DFT results

r2SCAN+rVV10//rev-vdW-DF2 gives the reaction Ru(Me-amd)2(CO)2(g) + SiH4(g) → Ru(s) + SiH3N(C(CH3)(NCH3))(CH3)(g) + CH3NHCHCH2(g) + CH2NH(g) + 2 CO(g) (Me-amd: N,N'-dimethylacetamidinate) (remark: this method missed its lab check, putting depositions too far uphill) a reaction energy without zero-point or thermal corrections of 2.83 eV, a ΔG at 200 °C with each gas at 1 bar of 0.50 eV, a ΔG at 300 °C with each gas at 1 bar of 0.04 eV and a ΔG at 400 °C with each gas at 1 bar of -0.42 eV.
transition-state theory on optB88-vdW//r2SCAN+rVV10 gives the reaction O-H* + CoCp(CO)2 → O-Co(CO)2* + CpH (CoCp(CO)2 = dicarbonyl(cyclopentadienyl)cobalt) at a full inhibitor layer of bis(dimethylamino)dimethylsilane (bound by SiMe2(NMe2)2 + H* → SiC4H12N* + C2H7N; 0.7 per nm²) on methylated amorphous SiO2 (a model of SiOCH), with 2.8 Si-CH3 and 1.4 OH per nm² (1.45 nm² cell, gas at 10 Pa) (remark: not checked against measurements; one patch of a glass that a learned potential made; the slab may have a lower form; with estimated vibrations) a log k (base 10, k in s⁻¹) for the surface reaction from the adsorbed state at 250 °C of -4.7.
r2SCAN+rVV10 predicts that magnesium- and titanium-codoped wurtzite GaN, with 8.33% and 8.33% of cation sites occupied, respectively ((0001) thin film under 0% biaxial strain, one quasirandom Ga40Mg4Ti4N48 supercell) has an average Born effective charge of Ga perpendicular to the c axis of 2.67 e, an average Born effective charge of Ga, ∥ c of 2.81 e, an average Born effective charge of Mg perpendicular to the c axis of 1.86 e, an average Born effective charge of Mg, ∥ c of 2.12 e, an average Born effective charge of Ti perpendicular to the c axis of 3.49 e and an average Born effective charge of Ti, ∥ c of 3.88 e.
B2GP-PLYP-D3(BJ)//ωB97X-D3(BJ) gives F-atom loss on electron ionization of gaseous CHF2CF2CHF2 (products: CHF2CFCHF2⁺ + F + 2 e⁻) (parent molecule: 1,1,2,2,3,3-hexafluoropropane) (remark: this method's mean absolute error is over its lab check's limit) a 0 K thermochemical threshold energy of 14.34 eV.
transition-state theory on r2SCAN+rVV10 (no better than guessing on published processes) predicts that the initial uptake of methoxo(methyl)bis(methylcyclopentadienyl)hafnium with no inhibitor on bare W(110) vs. amorphous Si3N4 (4.3 nm⁻² NH2, 4.3 nm⁻² NH) (at 10 Pa precursor) (remark: this method missed its lab check on sticking probabilities; first steps on ideal surfaces, not a film's selectivity; one patch of a glass that a learned potential made; the slab has a lower form; this approach missed its lab check on selectivity; uptake on W(110) may be too high) has a log10 of the uptake selectivity for W(110) over Si3N4 (ratio of rates) at 150 °C of 8.5, a log10 of the uptake selectivity for W(110) over Si3N4 (ratio of rates) at 250 °C of 8.6 and a log10 of the uptake selectivity for W(110) over Si3N4 (ratio of rates) at 350 °C of 8.6.
r2SCAN+rVV10 gives Si2H6 adsorbate on a bare m-ZrO2(-111) slab (adsorbed without dissociation, 0.75/nm²) (remark: at best metastable, as a reacted form is lower in r2SCAN+rVV10) a deformation energy of the surface of 0.94 eV, a molecular deformation energy on adsorption of 1.59 eV, a ΔE_int of the deformed adsorbate and slab of -3.54 eV and a nonlocal vdW term of the adsorption energy of -0.39 eV.
rev-vdW-DF2 gives NH adsorbed on bare cubic TaN(100), distorted (coverage 0.65 per nm², intact) (remark: the thin slab distorts; the surface is metastable, as it has a lower form) a shortest interfacial N-Ta bond, adsorbate N to substrate Ta of 1.78 Å.
r2SCAN-D4//PBE0-D3(BJ) gives the gas-phase reaction Ir(Me-amd)(C2H4)2 → Ir(C2H4)2 + Me-amd (Me-amd: N,N'-dimethylacetamidinato) (remark: not checked against measurements) a bond dissociation enthalpy, ΔH_298 of 318.5 kJ/mol.
r2SCAN+rVV10//rev-vdW-DF2 predicts that the reaction C2H6* → 2 CH3* on Al-terminated Al3Ti(110) (remark: the same calculation in rev-vdW-DF2 missed its lab check) has an activation energy from the adsorbed reactant of 2.81 eV and a transition-state energy referenced to the vapour-phase reactant of 2.61 eV.
r2SCAN + Boltzmann transport with a constant mean free path gives tetragonal TiAl2 (space group I41/amd) (r2SCAN lattice parameters and atomic positions) (remark: this method missed its lab check; the bands' parts of the mean Hall coefficient nearly cancel, so unequal scattering could change even its sign; so anisotropic that a polycrystal's value can lie far from the mean) a 295 K ordinary Hall coeff. (low field, B along a, − for electrons, + for holes) of -1.14 ×10⁻¹⁰ m³/C, a RH (ordinary, B → 0, B ∥ c, T = 295 K, negative if electron-like) of -2.32 ×10⁻¹⁰ m³/C and a 295 K ordinary Hall coeff. (low field, avg. over directions, − for electrons, + for holes) of -1.53 ×10⁻¹⁰ m³/C.
rev-vdW-DF2//r2SCAN+rVV10 gives the etch step (*Ge)Ge(OH)3 + H2O(g) → *GeH + Ge(OH)4(g) (H2O breaking the last Ge-Ge back bond; once the site has reacted with 2 H2O) on Si0.5Ge0.5(100)-(2×1), with one H on each dimer atom (periodic surface cell, 1.22 nm² in area) (remark: not checked against measurements; one random arrangement of the alloy) an adsorption energy before reaction (negative if bound) of -0.43 eV, a reaction energy ΔE = E(separated products) − E(separated reactants) of 0.33 eV, a reaction energy with products still adsorbed, relative to the separated reactants of -0.12 eV and a desorption energy (E_des) of the gas-phase product of 0.45 eV.
rev-vdW-DF2 predicts that OH adsorbed on Si-terminated ZrSi2(021) (axes c < a < b) has a nearest-neighbour O_ads–Si_surf distance of 1.77 Å, a nearest-neighbour O_ads–Zr_surf distance of 2.31 Å and an intra-adsorbate O–H bond length of 0.98 Å.
RPBE//r2SCAN+rVV10 gives the reaction O-H* + HfCp(NMe2)3 → O-Hf(C5H5)(NMe2)2* + HNMe2 (first ligand exchange) on hydroxylated monoclinic HfO2(-111) with 2.3 terminal and 2.3 bridging OH/nm² (slab model with a 1.31 nm² lateral cell) (remark: not checked against measurements; other bonds change too) a net reaction energy including product desorption, from separated reactants to separated products of 0.23 eV and an energy change from separated reactants to products still adsorbed on the surface of 1.31 eV.
HSE06-D3(BJ)//r2SCAN+rVV10 predicts that the reaction Si2H6(g) → Si2H5* + H* (dissociative adsorption) at the two atoms of one dimer (bare Si and bare Si) on clean Si(001)-(2×1) with one P atom in the nearest equivalent top-layer site not bonded to the reaction site (slab model with a 2.36 nm² lateral cell) (remark: r2SCAN+rVV10 missed its lab check on barriers) has a ΔE‡ (from the adsorbed state) of 0.26 eV, an apparent activation energy (TS relative to the separated reactants) of -0.58 eV, an activation energy for the back reaction of 2.19 eV and a ΔE‡_overall, largest rise from any state to a subsequent one of 0.26 eV.
LAK on r2SCAN geometries predicts that an In atom (bonded to 5 O at 2.03 to 2.21 Å) in amorphous oxide of In and Zn in the atomic ratio 1:1 (defect-free, melt-quenched sample 3) (remark: such values missed their lab check, which had only other elements; a learned potential made the glass) has a ¹¹⁵In NMR quadrupolar coupling parameter C_Q of -117 MHz.
r2SCAN+rVV10//rev-vdW-DF2 gives CH3C(CH3)OH adsorbed on Co(0001) (remark: the same calculation in rev-vdW-DF2 missed its lab check) an E_form (ref. CH4(g), H2O(g), H2(g)) of 2.47 eV.
ωB97X-D3(BJ) predicts that gaseous SiHFBr2⁺ (doublet, cation of: dibromofluorosilane) has a Hirshfeld spin density on F of 0.00 and a Hirshfeld spin population per Br atom of 0.50.
DFT-r2SCAN predicts that a F interstitial (F_i) in orthorhombic Ni2Si (space group Pnma) (remark: not checked against measurements) has a defect formation energy relative to the lowest-energy F site at the Ni-rich limit where a native defect becomes spontaneous of 1.58 eV, a defect formation energy relative to the lowest-energy F site at the Si-rich limit where a native defect becomes spontaneous of 1.86 eV and a defect formation energy relative to the lowest-energy F site, with chemical potentials halfway between their extremes of 1.30 eV.
DFT-r2SCAN gives GaAs (F-43m) with Ge on 3.7% of the As sites (8.1×10²⁰ cm⁻³) (periodic array of neutral dopants, at the undoped r2SCAN lattice, no spin-orbit coupling) (remark: not checked against measurements) an energy of the L valley above the CBM (undoped) of 0.410 eV and a doping-induced shift of the L valley relative to the conduction band edge of -0.015 eV.
rev-vdW-DF2 predicts that the reaction between adsorbed Ti(CH3CH(CH3)O)(NH) and adsorbed atomic hydrogen giving adsorbed Ti(NH) and CH3CH(CH3)OH on the (100) surface of TiN terminated by nitrogen and titanium (remark: this method puts whole depositions too far uphill) has a ΔEr (each adsorbed species calculated separately) of 1.83 eV.
r2SCAN+SOC predicts that orthorhombic ScRhGe (space group Pnma) (r2SCAN-relaxed structure, b < a < c) has a Sharvin conductance per unit area through the (001) plane of 0.241 ×10¹⁵ S/m², a Sharvin conductance per unit area through the (100) plane of 0.226 ×10¹⁵ S/m², a Sharvin conductance per unit area through the (010) plane of 0.319 ×10¹⁵ S/m², a Sharvin conductance per unit area through the (110) plane of 0.298 ×10¹⁵ S/m², a Sharvin conductance per unit area through the (101) plane of 0.253 ×10¹⁵ S/m² and a Sharvin conductance per unit area through the (011) plane of 0.317 ×10¹⁵ S/m².
a mean-field microkinetic model on RPBE//rev-vdW-DF2 (worse than guessing on published processes) gives thermal ALD of RuAl on Al-terminated RuAl(100) from Ru(tmm)(CO)3, then AlCl3, then H2 (doses: 10 Pa for 2 s then 100 Pa for 10 s then 100 Pa for 10 s, with 5 s purges, tmm: trimethylenemethane) (remark: this model missed its lab check; growth from the precursor alone may be false; the model has no sink for the precursor's carbon, so any that stays limits growth; some by-products' volatility is assumed; no growth of RuAl; that may be false, as this functional puts deposition too far uphill) a net growth per cycle of aluminum at a deposition temperature of 100 °C of 0.00 atoms/nm² and a net growth per cycle of ruthenium at a deposition temperature of 100 °C of 0.00 atoms/nm².
HSE06 on r2SCAN geometries gives amorphous InGaZnO4 (undefected) (remark: such values missed their lab check, which had only other elements; a learned potential made the glass) an average magnitude of the ¹¹⁵In quadrupole coupling constant C_Q (mean of 8 melt-quenched structures) of 211 MHz, a minimum over 8 quenched structures of the average absolute quadrupolar coupling C_Q for ¹¹⁵In of 194 MHz, a mean absolute ¹¹⁵In quadrupolar coupling constant C_Q (maximum of 8 quenched samples) of 241 MHz and a scatter (1σ) of the mean size of the quadrupole coupling C_Q of ¹¹⁵In (over 8 quenched samples) of 16 MHz.
DFT-r2SCAN gives interstitial O next to interstitial O in β-Si3N4 (space group P63/m) (in its lowest form at each charge) (remark: not checked against measurements) a relaxation volume in charge state -1 with the Fermi level at the valence band maximum of 11.9 Å3 and a relaxation volume at charge -1, Fermi level at the bottom of the conduction band of 9.6 Å3.
DFT-r2SCAN predicts that Cl interstitial in amorphous In-Ga-Zn-O (In:Ga:Zn = 1:1:4) (charge -1, as a chloride ion, with Cl bonded to Zn at 2.31 Å, Zn at 2.71 Å) (remark: a learned potential made the glass) has a highest harmonic vibrational frequency of the defect atoms (host fixed) of 250 cm⁻¹ and a net charge on that Cl (Bader partitioning) of -0.69 e.
B2GP-PLYP-D3(BJ)//ωB97X-D3(BJ) gives the loss of CF3 from SnH3(CF3) to give SnH3 in the gas phase (remark: not checked against measurements) a 0 K bond dissociation energy of 2.81 eV.
HSE06 (relaxed in HSE06) predicts that F on O's site in amorphous In-Ga-Zn oxide (In:Ga:Zn = 2:1:1) (at an O site originally bonded to Ga at 1.86 Å, Ga at 1.90 Å, In at 2.05 Å, Fermi level at the conduction band minimum, against ½F2 and ½O2) (remark: a learned potential made the glass; not checked against measurements; one site in one model) has a ΔEf (charge +1) of -0.93 eV.
DFT-r2SCAN gives an O atom (bonded to 2 In and 2 Zn; 3.86 Å from the defect) at interstitial H (charge -1; as H on metal; nearest metals Zn at 1.7 Å, Ga at 1.7 Å, Zn at 2.8 Å, Zn at 2.9 Å and Ga at 3.1 Å) in amorphous multicomponent oxide with In, Ga and Zn cations in a mole ratio of 5:1:3 (remark: not checked against measurements; a learned potential made the glass; usually not the lowest form at this charge; includes a lasting rearrangement of the glass; without the cell's charged background, about 0.2 eV higher per unit of positive charge; with the core hole its sign may differ) an initial-state O 1s core-level binding energy shift relative to the O average in the defect-free film of -0.17 eV and an initial-state O 1s core-level binding energy shift relative to the same atom in the defect-free structure of -0.13 eV.
DFT (LDA) gives P6_3mc AlN ((0001)-oriented film, ε = -3% (biaxial), monodomain) (remark: not checked against measurements) an e33 of 1.14 C/m², an e31 of -0.83 C/m², an e15 of -0.58 C/m² and a clamped-film piezoelectric coefficient e31,f of -1.12 C/m².
unimolecular rate theory on ωB97M-V//PBE0-D3(BJ) predicts that gaseous MoOCl (10 Pa in 100 Pa of N2) (remark: this method missed its lab check on main-group rates) has a log10 of the upper limit to the total single-step unimolecular decomposition rate in s⁻¹ at 100 °C of -54.8, a log10 of the upper limit to the total single-step unimolecular decomposition rate in s⁻¹ at 200 °C of -41.2, a log10 of the upper limit to the total single-step unimolecular decomposition rate in s⁻¹ at 300 °C of -32.3 and a log10 of the upper limit to the total single-step unimolecular decomposition rate in s⁻¹ at 400 °C of -26.2.
DFT-r2SCAN gives Ag on the Zn site next to S on the O site (Ag_Zn–S_O) in wurtzite ZnO (space group P63mc) (in the q = +3 charge state) a Bader charge of one Zn atom 3.1 Å from the defect center of 1.21 e, a Bader charge of one Zn atom 3.2 Å from the defect center of 1.28 e, a Bader charge of one Zn atom 3.4 Å from the defect center of 1.28 e, a Bader charge of one O atom 3.4 Å from the defect center of -1.23 e, a mean Bader charge on 2 Zn atoms at 3.5 Å from the defect centre of 1.27 e and a Bader charge of one Zn atom 3.7 Å from the defect center of 1.28 e.
PBEsol on HSE06 geometries predicts that a Si vacancy (charge -2; 8.8 Å into the Si from the interface; nearest its centre are Si at 1.0 Å, Si at 2.1 Å and Si at 2.1 Å) in a stack of SiO2/Si(001) stack (structure 3) (remark: atoms' shifts narrowly missed their lab check; one small model of the interface; the carrier is trapped on other atoms nearby) has a defect-induced Si 2p core-level binding-energy shift without final-state effects, for an individual atom 1.0 Å from the defect centre of 0.37 eV, a change in Si 2p binding energy on introducing the defect (initial-state model, single atom, lower in value of 2 kinds of site 2.1 Å from the defect centre) of -0.59 eV, a defect-induced Si 2p core-level binding energy shift (initial-state approximation, single atom at 2.1 Å from the defect centre, higher-valued of 2 groups there) of -0.52 eV, a defect-induced Si 2p core-level binding-energy shift without final-state effects, for an individual atom 2.2 Å from the defect centre of -0.54 eV, a defect-induced Si 2p core-level binding-energy shift without final-state effects, for an individual atom 3.4 Å from the defect centre of -0.48 eV and a defect-induced Si 2p core-level binding-energy shift without final-state effects, for an individual atom 3.5 Å from the defect centre of -0.59 eV.